Simulation summary

r²SCAN+rVV10 gives a film of monoclinic SrSiO$_{3}$(10-1) on rhombohedral NiBr$_{2}$(0001) a work of separation W$_{sep}$ of 0.201 J/m^2, a shortest film–substrate distance of 2.97 Å and a potential step due to the interface dipole of 0.108 eV.
r²SCAN+rVV10 gives Pm-3m LaB6(111) on Fm-3m LaS(100) a work of separation W$_{sep}$ of 1.16 J/m^2, a shortest film–substrate distance of 2.70 Å and a junction contact potential of 2.03 eV.
r²SCAN+rVV10 predicts that Fm-3m Ir(111) on P63/mmc Re(0001) has a work of separation W$_{sep}$ of 7.01 J/m^2, a shortest film–substrate distance of 2.67 Å and a junction contact potential of 0.496 eV.
r²SCAN+rVV10 predicts that a film of zircon-type TaBO$_{4}$(110) on TiO$_{2}$(101) (P4$_{2}$/mnm) has a work of separation W$_{sep}$ of 2.23 J/m^2, a shortest film–substrate distance of 1.85 Å and a potential step due to the interface dipole of 1.34 eV.
r²SCAN+rVV10 gives Cmcm NaAlF4(010) on R-3 MgTiO3(10-14) a work of separation W$_{sep}$ of 0.584 J/m^2, a shortest film–substrate distance of 2.17 Å and a potential step due to the interface dipole of -1.44 eV.
r²SCAN+rVV10 gives a film of orthorhombic SrHfO$_{3}$(001) on antiferroelectric PbZrO$_{3}$(100), coincidence cell 3 a work of separation W$_{sep}$ of 1.44 J/m^2, a shortest film–substrate distance of 2.03 Å and a potential step due to the interface dipole of 0.395 eV.
r²SCAN+rVV10 gives a film of cubic AgBr(100) on monoclinic Ag$_{2}$SiS$_{3}$(001) a work of separation W$_{sep}$ of 0.483 J/m^2, a shortest film–substrate distance of 2.65 Å and a potential step due to the interface dipole of 0.789 eV.
r²SCAN+rVV10 predicts that Pnma SrSnO3(010) on Fd-3m Ge(100) has a work of separation W$_{sep}$ of 1.48 J/m^2, a shortest film–substrate distance of 1.84 Å and a potential step due to the interface dipole of -0.537 eV.
r²SCAN+rVV10 gives a film of tetragonal TaO$_{2}$(100) on cubic CaO(100) (remark: this method failed a lab check: work of separation) a work of separation W$_{sep}$ of 0.350 J/m^2.
r²SCAN+rVV10 predicts that a film of trigonal ZrTe$_{2}$(0001) on tetragonal SnO$_{2}$(100), coincidence cell 2 (remark: this method failed a lab check: work of separation) has a work of separation W$_{sep}$ of 0.306 J/m^2.
r²SCAN+rVV10 predicts that a film of rutile-type RuO$_{2}$(100) on monoclinic YTaO$_{4}$(010) (remark: this method failed a lab check: work of separation) has a work of separation W$_{sep}$ of 1.23 J/m^2.
r²SCAN+rVV10 predicts that a film of olivine-type BeAl$_{2}$O$_{4}$(010) on hexagonal BeO(11-20), coincidence cell 2 has a work of separation W$_{sep}$ of 1.42 J/m^2, a shortest film–substrate distance of 1.63 Å and a potential step due to the interface dipole of -0.357 eV.
r²SCAN+rVV10 predicts that a film of B2 NdCd(100) on cubic NaCl(100) (remark: this method failed a lab check: work of separation) has a work of separation W$_{sep}$ of 0.795 J/m^2.
r²SCAN+rVV10 predicts that a film of orthorhombic SrHfO$_{3}$(001) on orthorhombic RuSb$_{2}$(110), coincidence cell 2 has a work of separation W$_{sep}$ of 0.635 J/m^2, a shortest film–substrate distance of 2.15 Å and a potential step due to the interface dipole of -0.762 eV.
r²SCAN+rVV10 gives a film of cubic Si(110) on eulytine-type Bi$_{4}$Ge$_{3}$O$_{12}$(110) a work of separation W$_{sep}$ of 2.15 J/m^2, a shortest film–substrate distance of 1.64 Å and a potential step due to the interface dipole of 1.16 eV.
r²SCAN+rVV10 gives a film of hexagonal Ru(0001) on rhombohedral SrSn$_{2}$As$_{2}$(0001) a work of separation W$_{sep}$ of 1.98 J/m^2, a shortest film–substrate distance of 2.56 Å and a junction contact potential of 1.26 eV.